First-principles data

At the r2SCAN+rVV10 level, orthorhombic Ba4OS3 (Pmm2) shows a c-axis hole effective mass of 0.69 m_e, a hole effective mass along [100] of 1.3 m_e and a hole effective mass along b of 3.3 m_e.
At the r2SCAN+U+rVV10 level, monoclinic Bi2FeO(SeO3)2Cl3 (P21/m) shows a mh at 5° to [001] of 1.6 m_e, a hole effective mass along b of 2.0 m_e and a valence-band hole effective mass at an angle of 5° to the reciprocal axis a* of 4.6 m_e.
According to r2SCAN, monoclinic Ca3ThPu2N6 (C2/m) has a hole eff. mass (19° from [101]) of 0.37 m_e, a hole effective mass along b of 1.2 m_e and a hole eff. mass (22° from [10−1]) of 4.8 m_e.
At the r2SCAN level, orthorhombic HgP2 (Pna21) shows a c-axis hole effective mass of 0.44 m_e, a hole effective mass along [100] of 0.51 m_e and a hole effective mass along b of 0.52 m_e.
At the r2SCAN+rVV10 level, monoclinic RbBeCl3 (C2/m) shows a mh at 17° to [001] of 3.8 m_e, a hole effective mass along b of 4.7 m_e and a valence-band hole effective mass at an angle of 17° to the reciprocal axis a* of 10 m_e.
According to r2SCAN, monoclinic Na4InSbO6 (C2) has a valence-band hole effective mass at an angle of 2° to the reciprocal axis a* of 8.2 m_e, a hole effective mass along b of 14 m_e and a mh at 2° to [001] of 20 m_e.
At the r2SCAN level, trigonal BaAgIrF6 (P312) shows an effective hole mass parallel to the ab plane of 35 m_e and a c-axis hole effective mass of 27 m_e.
According to r2SCAN+rVV10, orthorhombic Cs2MgGeS4 (Fddd) has a hole effective mass along [100] of 1.7 m_e, a hole effective mass along b of 1.7 m_e and a c-axis hole effective mass of 16 m_e.
At the r2SCAN level, rhombohedral Na3Li5Br8 (R-3m) shows an effective hole mass parallel to the ab plane of 1.8 m_e and a c-axis hole effective mass of 2.3 m_e.
According to r2SCAN+rVV10, orthorhombic CsHoZnTe3 (Cmcm) has a hole effective mass along [100] of 0.18 m_e, a c-axis hole effective mass of 1.2 m_e and a hole effective mass along b of 2.5 m_e.
According to r2SCAN, monoclinic RbLiNd2Mo4O16 (C2/c) has a valence-band hole effective mass at an angle of 2° to the reciprocal axis a* of 2.1 m_e, a mh at 2° to [001] of 7.5 m_e and a hole effective mass along b of 46 m_e.
At the r2SCAN+rVV10 level, orthorhombic Y2PoSe2 (Immm) shows a hole effective mass along [100] of 0.20 m_e, a c-axis hole effective mass of 0.52 m_e and a hole effective mass along b of 1.2 m_e.
At the r2SCAN level, monoclinic tristrontium uranate (P21/c) shows a hole effective mass at 8 degrees from the crystallographic a direction of 2.3 m_e, a hole effective mass along b of 2.4 m_e and an effective mass of holes at 8° to the ab-plane normal of 6.5 m_e.
According to r2SCAN, monoclinic Pb2UTeO8 (P21/c) has a hole eff. mass (5° from [10−1]) of 0.95 m_e, a hole eff. mass (13° from [101]) of 2.2 m_e and a hole effective mass along b of 2.4 m_e.
At the r2SCAN+U level, rhombohedral Na4NiF6 (R-3c) shows an effective hole mass parallel to the ab plane of 7.7 m_e and a c-axis hole effective mass of 4.8 m_e.
According to r2SCAN, triclinic Ag2Nb4O7(SeO3)4 (P-1) has a hole eff. mass (4° from [01−1]) of 6.2 m_e and a valence-band hole effective mass at an angle of 5° to the reciprocal axis a* of 10 m_e.
At the r2SCAN+U+rVV10 level, HgFe2Br6Cl2 (P-3) shows an effective hole mass parallel to the ab plane of 4.2 m_e and a c-axis hole effective mass of 2.6 m_e.
At the r2SCAN level, orthorhombic La2BiAsO6 (Cmc21) shows a hole effective mass along b of 5.1 m_e, a c-axis hole effective mass of 6.1 m_e and a hole effective mass along [100] of 9.7 m_e.
According to r2SCAN+rVV10, monoclinic CsZnCrTe3 (P21/m) has a hole eff. mass (10° from [101]) of 0.33 m_e, a hole effective mass along b of 1.4 m_e and a hole eff. mass (3° from [10−1]) of 2.1 m_e.
At the r2SCAN+rVV10 level, tetragonal Tl3Re2NBr10 (I4/mmm) shows an effective hole mass parallel to the ab plane of 5.4 m_e and a c-axis hole effective mass of 4.6 m_e.
At the r2SCAN+U level, triclinic MnCrV4O12 (P1) shows a mh at 12° to [001] of 1.4 m_e and a valence-band hole effective mass at an angle of 18° to the reciprocal axis a* of 4.0 m_e.
According to r2SCAN+U, tetragonal La2CoO4 (I4/mmm) has an effective hole mass parallel to the ab plane of 0.66 m_e.
At the r2SCAN level, trigonal zinc(II) sulfide (P3m1) shows an effective hole mass parallel to the ab plane of 1.1 m_e and a c-axis hole effective mass of 2.5 m_e. In experiments on ZnS (hexagonal), the hole mass is 0.49 m_e (in the basal plane, heavy hole). In experiments on ZnS (phase not stated), the hole mass is 1.4 m_e (along c).
At the r2SCAN level, tetragonal AcTh2GeN5 (I4/mcm) shows an effective hole mass parallel to the ab plane of 0.54 m_e and a c-axis hole effective mass of 5.1 m_e.